DFT results

Crystal & Symmetry & System & Theory & Remark & Result \\
\hline
one Ne atom on free-standing monolayer h-BN with a triangular nine-atom hole (six B and three N) whose 9 rim atoms each carry one H & - & in its physisorption well & r2SCAN+rVV10 & - & M_tot (spin) 0.00 Bohr magnetons \\
gaseous TiCpCl & - & name: chloro(cyclopentadienyl)titanium & ωB97M-V//ωB97X-D3(BJ) & not checked against measurements; a ground state's spin is unsure & adiabatic electron affinity (AEA) 0.47 eV; anion VDE 0.49 eV \\
As4 Mo5 & I4/m & r2SCAN structure & PBEsol + Boltzmann transport with a constant mean free path & the same calculation in r2SCAN missed its lab check; a component's sign depends on the scattering that is assumed; so anisotropic that a polycrystal's value can lie far from the mean & low-field ordinary Hall constant at 295 K for a field applied along the a direction (positive if hole-like) -1.82 ×10⁻¹⁰ m³/C; ordinary weak-field Hall coefficient at 295 K with the field along the c axis (negative for electron-like carriers) 2.24 ×10⁻¹⁰ m³/C; ordinary ⟨RH⟩ (295 K, B → 0, orientation average) -0.469 ×10⁻¹⁰ m³/C \\
a free-standing (001) film of 2 cation layers cut from monoclinic (P21/c) ZrO2 & - & with 2 × (O replaced by 2 F) on each face per 27 Å² cell & r2SCAN+rVV10 & not checked against measurements; the k-mesh can miss a band edge & mean ionization potential (IP) of the top and bottom surfaces 9.86 eV; electron affinity referenced to the mean vacuum level of the two surfaces 4.87 eV; calculated Eg (counting any surface states) 4.99 eV \\
clean Si(001)-2×1, with its top three layers of Ge & - & reaction Si2H6(g) → Si2H5* + H* (dissociative adsorption) at the two atoms of one dimer (bare Ge and bare Ge), 2.36 nm² cell & transition-state theory on rev-vdW-DF2//r2SCAN+rVV10 & r2SCAN+rVV10 missed its lab check on barriers & log k (base 10, s⁻¹) referenced to the adsorbed state, T = 800 °C 9.2; log k (base 10, s⁻¹) referenced to the adsorbed state, T = 1000 °C 9.6 \\
combined attack of H3PO4 and H3O⁺ on a SiF3-OSi(OH)3 cluster representing SiO2 with Si–O bond rupture in aqueous medium & - & 3 further explicit waters, etchant at 1 mol/L, its parts already together, associative path & LC-ωPBE-D3(BJ)/SMD//B3LYP-D4 & this method missed its lab check; in ωB97M-V/SMD it lies below a neighboring minimum, so is no barrier from that side; a structure keeps a stray imaginary mode; the vibrations don't confirm a saddle & ΔG(TS3, H transfer) vs. separated reactants at 25 °C 28.9 kJ/mol \\
the gas-phase reaction InMe2(dmp) → InMe2 + dmp & - & dmp: 3-dimethylaminopropyl & PBE0-D3(BJ) & - & length of the In-C bond to the dissociating ligand before dissociation 2.196 Å; length of the In-N bond to the dissociating ligand before dissociation 2.426 Å; cumulative Wiberg-Mayer bond order of the leaving ligand to the remaining fragment 1.10; total Bader charge of the departing ligand in the reactant complex -0.36 e; electronic dissociation energy to unrelaxed fragments 360 kJ/mol \\
gaseous Al(CH3O)Cl2 & - & - & PBE0-D3(BJ) & - & molecular dipole 1.70 D; HOMO level -8.69 eV; calculated HOMO–LUMO energy gap 7.55 eV; E_ZPE 119.7 kJ/mol; standard molar entropy at 298 K 363 J/(mol K) \\